Within r2SCAN, Fe7Co (Fm-3m) (remark: doubtful: the average over energy may be far from the value at the Fermi level itself, and can even change the other way) is found to have an average DOS within approximately ±0.2 eV of the Fermi level of 0.863 states/eV per atom.

Co3Pt2Si5 (P4/mmm) was studied in mBEEF, where its average DOS within approximately ±0.2 eV of the Fermi level equals 0.560 states/eV per atom.

VNi2Ge (P21/m) was studied in SCAN, where its average DOS within approximately ±0.2 eV of the Fermi level equals 0.671 states/eV per atom.

Rh5Au (P4/mmm) was studied in PBEsol+SOC, where its average DOS within approximately ±0.2 eV of the Fermi level equals 1.351 states/eV per atom.

MoRh6Ga (P4/mmm) (+2.4% uniaxial strain along [100]) was studied in BEEF-vdW, where its average DOS within approximately ±0.2 eV of the Fermi level equals 0.692 states/eV per atom.

Ti2Rh (I4/mmm) (at 2.5 GPa) was studied in vdW-DF3-opt2, where its average DOS within approximately ±0.2 eV of the Fermi level equals 0.473 states/eV per atom and its mean Fermi velocity ⟨vF⟩ equals 4.133 10⁵ m/s.

Au3Pd (I4/mmm) (on the lattice of Au3Cu) was studied in r2SCAN, where its average DOS within approximately ±0.2 eV of the Fermi level equals 0.292 states/eV per atom, its Hill-averaged shear modulus GH equals 38.08 GPa, its aggregate Young's modulus Y (VRH) equals 107.5 GPa, its C11 equals 231.3 GPa, its C12 equals 191.4 GPa and its C13 equals 187.2 GPa.

Within optB88-vdW, Au2InBi3 (P4/mmm) (remark: doubtful) is found to have an average DOS within approximately ±0.2 eV of the Fermi level of 0.498 states/eV per atom.

Within LDA, NiGeS3 (P-31m) (remark: doubtful) is found to have an average DOS within approximately ±0.2 eV of the Fermi level of 0.754 states/eV per atom.

BaTiP2 (R-3m) was studied in PBEsol, where its average DOS within approximately ±0.2 eV of the Fermi level equals 0.285 states/eV per atom, its mean Fermi velocity ⟨vF⟩ equals 4.996 10⁵ m/s, its Hill-averaged shear modulus GH equals 39.91 GPa, its aggregate Young's modulus Y (VRH) equals 102.0 GPa, its C11 equals 118.1 GPa and its C12 equals 37.26 GPa.

Within r2SCAN-L, LaCoGe3 (I4mm) is found to have an average DOS within approximately ±0.2 eV of the Fermi level of 0.377 states/eV per atom.

Within TASK, LaNiSnSi (Cmcm) is found to have an average DOS within approximately ±0.2 eV of the Fermi level of 0.355 states/eV per atom.

LaNi2In (Pmma) was studied in MS-PBEl, where its average DOS within approximately ±0.2 eV of the Fermi level equals 0.577 states/eV per atom.

Within vdW-DF-cx, Sn3S (Pmm2) (+1% biaxial strain in the (001) plane) (remark: doubtful: the k-mesh, or the interpolation on it, may be too coarse) is found to have an average DOS within approximately ±0.2 eV of the Fermi level of 0.412 states/eV per atom and a mean Fermi velocity ⟨vF⟩ of 7.292 10⁵ m/s.

TiPdNiAl (P-6m2) (+1% biaxial strain in the (10-10) plane) was studied in PBEsol (remark: doubtful: the differences between the cells may be largely numerical noise or rounding), where its average DOS within approximately ±0.2 eV of the Fermi level equals 0.742 states/eV per atom.

Sc4LiZnGa2 (P4/mmm) was studied in r2SCAN-L, where its average DOS within approximately ±0.2 eV of the Fermi level equals 0.667 states/eV per atom.

Within LDA, CoNi3 (P-6m2) (+1% biaxial strain in the (0001) plane) (remark: doubtful: the average over energy may be far from the value at the Fermi level itself, and can even change the other way) is found to have an average DOS within approximately ±0.2 eV of the Fermi level of 1.387 states/eV per atom.

Within r2SCAN, Nb5Ni2 (I4/mmm) (at 16 GPa) is found to have an average DOS within approximately ±0.2 eV of the Fermi level of 0.907 states/eV per atom.

Within r2SCAN, YPo (Fm-3m) is found to have an average DOS within approximately ±0.2 eV of the Fermi level of 0.648 states/eV per atom and a mean Fermi velocity ⟨vF⟩ of 7.215 10⁵ m/s.

Y2FeC (Immm) (+0.5% biaxial strain in the (001) plane) was studied in PBEsol, where its average DOS within approximately ±0.2 eV of the Fermi level equals 0.814 states/eV per atom, its mean Fermi velocity ⟨vF⟩ equals 2.883 10⁵ m/s, its spin polarisation in the vicinity of the Fermi level equals 6.33 %, its largest single-site spin moment (m_max) equals 0.897 μB, its strain energy equals 0.676 meV/atom and its mean in-plane stress (negative in compression) equals 1.075 GPa.

Within WC, Ti4FeRh (P4/mmm) (-1% uniaxial strain along [110]) is found to have an average DOS within approximately ±0.2 eV of the Fermi level of 0.855 states/eV per atom.

Within r2SCAN+SOC, WNi3 (Pm-3n) is found to have an average DOS within approximately ±0.2 eV of the Fermi level of 0.224 states/eV per atom.

Within r2SCAN+rVV10, Ge3Si3C4 (R3m) (at 2 GPa) is found to have an average DOS within approximately ±0.2 eV of the Fermi level of 0.198 states/eV per atom.

Within PBEsol+SOC, VNbO4 (P-4m2) is found to have an average DOS within approximately ±0.2 eV of the Fermi level of 0.292 states/eV per atom, a largest single-site spin moment (m_max) of 1.737 μB and a maximum absolute local orbital moment of 0.034 μB.

SrRhHgGa2 (P4/mmm) (on the lattice of SrCoHgGa2) was studied in r2SCAN, where its average DOS within approximately ±0.2 eV of the Fermi level equals 0.480 states/eV per atom.

Sc3PtAu2 (P4/mmm) was studied in optB88-vdW+SOC (remark: doubtful), where its average DOS within approximately ±0.2 eV of the Fermi level equals 0.735 states/eV per atom.

BaCdPt (P4/nmm) was studied in HSE06, where its average DOS within approximately ±0.2 eV of the Fermi level equals 0.211 states/eV per atom.

Within HSE06, Pd6In (R-3) (on the lattice of Au6In) is found to have an average DOS within approximately ±0.2 eV of the Fermi level of 0.661 states/eV per atom.

Within optPBE-vdW, Fe5Co4Ni (P4/m) is found to have an average DOS within approximately ±0.2 eV of the Fermi level of 0.994 states/eV per atom, a spin polarisation in the vicinity of the Fermi level of -72.44 % and a largest single-site spin moment (m_max) of 2.664 μB.

Within LDA (VWN), Sr2Pd3AgBi4 (P-4m2) is found to have an average DOS within approximately ±0.2 eV of the Fermi level of 0.417 states/eV per atom.

CuGe2SSe2 (Imm2) was studied in SOGGA11, where its average DOS within approximately ±0.2 eV of the Fermi level equals 0.325 states/eV per atom.

Rh2PbAs (Pmc21) (on the lattice of Rh2GeAs) was studied in HSE12, where its average DOS within approximately ±0.2 eV of the Fermi level equals 0.119 states/eV per atom.